DFT results

ordered ZrSi1.5Ge0.5 (C2, No. 5) was studied in GGA-PBE, where its shortest nearest-neighbor distance equals 2.659 Å.
beta-GaAlO3 was studied in GGA-PBE, where its shortest nearest-neighbor distance equals 1.854 Å.
ordered NbAs1.5P0.5 (C2/m, No. 12) was studied in GGA-PBE, where its shortest nearest-neighbor distance equals 2.452 Å.
Within GGA-PBE, Fe2Ni3 (C2/m) is found to have a shortest nearest-neighbor distance of 2.495 Å.
Pb5Se3Te2 (C2/m) was studied in GGA-PBEsol, where its shortest nearest-neighbor distance equals 3.033 Å.
Within GGA-PBEsol, Pd7Se2 (P21/c, No. 14) is found to have a shortest nearest-neighbor distance of 2.436 Å.
beta-TaNO was studied in LDA, where its shortest nearest-neighbor distance equals 1.998 Å.
Ba2LaNbO6 (C2/m) was studied in GGA-PBEsol, where its shortest nearest-neighbor distance equals 2.000 Å.
SiO2 (P21, No. 4) was studied in r²SCAN, where its shortest nearest-neighbor distance equals 1.603 Å.
thortveitite (Sc2Si2O7) (C2/m) was studied in GGA-PBEsol, where its shortest nearest-neighbor distance equals 1.617 Å.
W3GeSi5 (C2, No. 5) was studied in GGA-PBEsol, where its shortest nearest-neighbor distance equals 2.548 Å.
Within GGA-PBE, ordered W0.5Mo0.5Si2 (C2/m, No. 12) is found to have a shortest nearest-neighbor distance of 2.600 Å.
Within GGA-PBEsol, Ga3AlAs3Sb (Cm) is found to have a shortest nearest-neighbor distance of 2.446 Å.
ordered Sb2Se1.5Te1.5 (C2/m, No. 12) was studied in GGA-PBEsol, where its shortest nearest-neighbor distance equals 2.789 Å.
B3N2As (C2/m) was studied in GGA-PBE, where its shortest nearest-neighbor distance equals 1.437 Å.
Cu2CdSnO4 (C2/m, No. 12) was studied in GGA-PBEsol, where its shortest nearest-neighbor distance equals 1.825 Å.
Within GGA-PBE, the L10 AuAg(110) surface (P4/mmm, No. 123) (film 6.2 angstroms in thickness) (remark: doubtful) is found to have a shortest nearest-neighbor distance of 2.883 Å.
Ag2CuSn (P21/m, No. 11) was studied in r²SCAN, where its shortest nearest-neighbor distance equals 2.701 Å.
ordered LiGaSe1.5S0.5 (Cm, No. 8) was studied in GGA-PBEsol, where its shortest nearest-neighbor distance equals 2.286 Å.
Within GGA-PBEsol, the delta-AuSn(11-20) surface (P63/mmc, No. 194) (film 6.5 angstroms in thickness) (remark: doubtful) is found to have a shortest nearest-neighbor distance of 2.765 Å.
Within GGA-PBEsol, PdNi (C2/m, No. 12) is found to have a shortest nearest-neighbor distance of 2.466 Å.
Within GGA-PBE, ordered Hf0.5Ti0.5GeSi (C2, No. 5) is found to have a shortest nearest-neighbor distance of 2.624 Å.
Within GGA-PBEsol, In6As5Sb (Cm, No. 8) is found to have a shortest nearest-neighbor distance of 2.621 Å.
β-InGaO3 was studied in GGA-PBEsol, where its shortest nearest-neighbor distance equals 1.829 Å.